{"compound": "O vacancy with added 2 H near the interface of SiO2 on Si0.75Ge0.25(110) strained to Si", "system": "0.3 Å from interface 1 on the amorphous SiO2 side", "method": "HISS", "remark": "one site in one model; not checked against measurements", "total binding energy with respect to 2 isolated H atoms (positive = stable), with the charge state held at 0 [eV]": 5.24, "binding energy vs. 2 free H atoms (bound if > 0), Fermi energy at the valence-band maximum of Si0.75Ge0.25 [eV]": 5.24, "energy to remove 2 H atoms to the free-atom limit, Fermi level at the Si0.75Ge0.25 midgap [eV]": 5.24, "Eb relative to 2 isolated H atoms (Eb > 0 if bound), EF at the conduction band minimum of Si0.75Ge0.25 [eV]": 5.24}